First-principles data

According to r2SCAN meta-GGA, Co3Cu3Cd2N2 (P-4m2) (remark: doubtful: it includes the strain energy of another functional's geometry) has an E_form of 0.2 eV per atom.
According to PBE+D3, AsGa2N (R3m) has an E_form of -0.1 eV per atom.
According to DFT-LDA, tantalum niobium nitride (TaNbN) (P4/nmm) (remark: doubtful: it includes the strain energy of another functional's geometry) has an E_form of -1.0 eV per atom.
According to PET-MAD-S 1.6 (machine-learned potential), HfZr2CN2 (Cmcm) has an E_form of -1.7 eV per atom.
According to WC, AlB2N6Sc3 (Cm) (remark: doubtful: it includes the strain energy of another functional's geometry) has an E_form of -1.4 eV per atom.
According to PET-MAD-S 1.6 (machine-learned potential), Al2CTe (R3m) has an E_form of -0.1 eV per atom.
At the r2SCAN+rVV10 level, hafnium titanium vanadium nitride (HfTiVN3) (P3m1) (remark: doubtful: it includes the strain energy of another functional's geometry) shows an E_form of -1.7 eV per atom.
According to WC, Al3BGaN8Sc3 (Pm) (remark: doubtful: it includes the strain energy of another functional's geometry) has an E_form of -1.2 eV per atom.